HgGa$_{4}$As$_{4}$Se (space group R3m, no. 160), Ga-site vacancy, 3a position with (x, y, z) = (0, 0, 0.19) by r²SCAN+rVV10 with HSE06 band edges → unpaired electron count at charge +1 0.00, unpaired electron count at charge -1 0.00, unpaired electron count at charge -2 1, unpaired electron count at charge -3 0.00